tetragonal Sn2AsP [P4/mmm, no. 123]
functional: r2SCAN meta-GGA
remark: doubtful: it includes the strain energy of another functional's geometry
alloy formation enthalpy from the Fm-3m parent compounds SnP and SnAs: 13.74 meV atom⁻¹